When the complex formed by Zn incorporated on the Al sublattice and Zr incorporated on the Al sublattice in α-aluminium oxide (R-3c) (charge +1, spin 1/2, about C1 symmetry, nucleus: O with 4 Al at 1.88 to 2.04 Å, 2.42 Å from the atom with the most spin) is calculated with r²SCAN on HSE06 geometries (remark: in a test radical the isotropic part was over 25% off the all-electron value), the isotropic ¹⁷O hyperfine coupling a is -33.5 MHz and the axial ¹⁷O hyperfine coupling b (A∥ = a + 2b) is -32.8 MHz.

We ran r²SCAN on r²SCAN+rVV10 geometries on a Hf atom (bonded to 3 N and 5 C, and to Ge of the surface) of intact adsorbed HfCp(NMe2)3 on clean (100) surface of germanium with p(2×2) ordering of buckled dimers (areal coverage of 0.78 per square nanometer) (remark: partly dissociated, with a bond stretched by over 18%) and found that its Bader charge of Hf (ground state) is 2.20 e.